formula  space group  system  theory  remark  result
hydroxylated monoclinic HfO2(-111) surface (2.3 terminal OH/nm², 2.3 bridging OH/nm²)  -  adsorbed product of the step Cr(CO)6 → Cr(CO)5* + CO, coverage = 0.76/nm2  r²SCAN on r²SCAN+rVV10 geometries  the product may have lower forms  ΔE_vac (adsorbate-covered minus adsorbate-free surface) 0.30 eV
an extra Nb atom in hydrogenated amorphous silicon carbonitride (SiCN:H) with 39% H  -  charge +2, Fermi level at mid-gap, mean over cells' lowest sites  DD-PBE0 on r²SCAN geometries  not checked against measurements; the glass is a bond-switching model; the glass settled further in some cells  solution energy (atomic Nb reference) -2.51 eV
elementary step IrH(CO)4* → Ir(CO)4* + H* on CO-covered Ir(111) with 5.8 preadsorbed CO per nm²  -  1.03 nm² surface supercell  harmonic transition-state theory on r²SCAN+rVV10//rev-vdW-DF2  the same calculation in rev-vdW-DF2 missed its lab check on clean surfaces' barriers; the layer rearranges into a higher form than its reference, and a lower one may exist; an adsorbed state may be short-lived; it may split as it lands; only an estimate, as no saddle converged; may be too fast, as any rise to the separated fragments isn't counted  log10(kf/s⁻¹) at 200 °C 11.5; log10(kf/s⁻¹) at 300 °C 11.9; log10(kf/s⁻¹) at 400 °C 12.1
α-cristobalite SiO2(101) with 4.9 single silanols per nm²  -  C atom (in a molecule with no bond to the surface; bonded to H and 2 C; one of 2 alike) of intact adsorbed Pd(acac)2, coverage 0.61 per nm²  HSE06 ΔSCF on r²SCAN+rVV10 geometries  its lab check passed, but had no case like this  EB(C 1s) (adsorbate-free surface E_vac = 0, calibrated to one experimental line) 290.03 eV
In-Ga-Zn oxide (amorphous, 3:1:1 metal atomic ratio)  -  Ga atom (bonded to 4 O; 3.24 Å from the defect) at interstitial H (charge -1; as a hydroxyl; nearest metals Ga at 2.5 Å, In at 2.6 Å, In at 2.7 Å, Zn at 2.8 Å and In at 2.8 Å)  DFT-r2SCAN  such values missed their lab check; a learned potential made the glass; it may ionize in a larger cell; metals trap two of the electrons, and in HSE06 such forms are almost never as stable as charge +1  nuclear quadrupole coupling constant C_Q of ⁷¹Ga -17.2 MHz; electric-field-gradient (EFG) asymmetry η 0.66
C  Fd-3m  Nb on C's site, charge 0, spin 1/2, about D2d symmetry, nucleus: C with 4 C at 1.54 to 1.56 Å, 2.96 Å from the atom with the most spin, mean of 4 alike  DD-PBE0 on HSE06 geometries  -  isotropic HFCC for ¹³C -1.54 MHz; ¹³C anisotropic hyperfine parameter b (A∥ = a + 2b) 0.55 MHz; spin density integrated over the atom's Voronoi cell 0.000 electrons
vapor-phase protolysis InCp + HBr → InBr + C5H6  -  -  ωB97M-V//ωB97X-D3(BJ)  -  enthalpy change from reactants to products at 298 K -42.7 kJ/mol; Gibbs free energy of reaction at 100 °C and 1 bar -51.1 kJ/mol; Gibbs free energy of reaction at 200 °C and 1 bar -53.2 kJ/mol; Gibbs free energy of reaction at 300 °C and 1 bar -55.0 kJ/mol; Gibbs free energy of reaction at 400 °C and 1 bar -56.7 kJ/mol
amorphous In-Ga oxide (In:Ga = 3:1)  -  O atom (bonded to 3 In; 3.89 Å from the defect) at interstitial H (charge -1; as H on metal; nearest metals In at 1.8 Å, In at 1.9 Å, In at 2.9 Å, In at 3.2 Å and In at 3.3 Å)  DFT-r2SCAN  not checked against measurements; a learned potential made the glass; usually not the lowest form at this charge; without the cell's charged background, about 0.2 eV higher per unit of positive charge; with the core hole its sign may differ  initial-state O 1s core-level binding energy shift relative to the O average in the defect-free film -0.81 eV; change in the atom's initial-state O 1s binding energy on introducing the defect -0.07 eV